Computed values

r2SCAN+rVV10 gives a C atom (in C4H11NSi; bonded to 2 H and N) of the adsorbed product of the step O-SiMe2(NMe2)* + H → O-SiMe2(NMeCH2)* + H2 (earlier: SiMe2(NMe2)2 binds at O-H and loses NMe2 as HNMe2) on α-cristobalite SiO2(101) slab with single (Q3) silanols at a coverage of 4.9 nm⁻² (0.61 nm⁻² coverage) (remark: the product may have lower forms) a C–H bond length of 1.08 Å, a C–N bond length of 1.40 Å and a Δz above the uppermost heavy atom of the adsorbate-free surface of 2.7 Å.